amorphous Al2O3 with 7.2 OH per nm², F atom (bonded to Al of the surface) of intact adsorbed SF4, coverage 0.90 per nm² by HSE06 ΔSCF on r2SCAN+rVV10 geometries (remark: its lab check passed, but had no case like this; one small patch, and a learned potential made the glass; the surface is metastable, as it has a lower form; partly dissociated, with a bond stretched by over 18%; at best metastable, as a reacted form is lower) -> BE(F 1s) relative to E$_{vac}$ of the surface prior to adsorption (single-line experimental calibration) 690.60 eV